Crystal; Case; Method; Remark; Highest zone-center phonon frequency [cm-1]
cubic antiperovskite Ba3NAs; uniaxial strain ∥ [111]: -0.5%; PBEsol; without LO-TO splitting; 119